Computed values

Crystal  Case  Functional  Remark  Result
interstitial oxygen near the interface between amorphous Al2O3 and the underlying amorphous InGa3Zn2O8  0.2 Å into the amorphous InGa3Zn2O8 from interface 1, bonded to 1 O at charge +2, bonded to 2 Ga + 2 Zn at charge -2  DFT-HSE06  one site in one model; a metastable level; its depth differs with its charge; this method missed its lab check  (-1/-2) charge transition level above the VBM of amorphous InGa3Zn2O8 1.72 eV; thermodynamic transition level (-1/-2), energy below the conduction band minimum of amorphous InGa3Zn2O8 1.15 eV; (-1/-2) charge transition level above the VBM of amorphous Al2O3 1.46 eV; thermodynamic transition level (-1/-2), energy below the conduction band minimum of amorphous Al2O3 3.98 eV
Ga on Hf's site near the interface of amorphous HfO2 on amorphous InGa3Zn2O8  6.1 Å into the amorphous HfO2 from interface 1, at a site bonded to 7 O  TASK  one site in one model; a metastable level in HSE06; the glass itself may hold the carrier; the same calculation in HSE06 missed its lab check  (0/-1) charge transition level above the VBM of amorphous InGa3Zn2O8 0.42 eV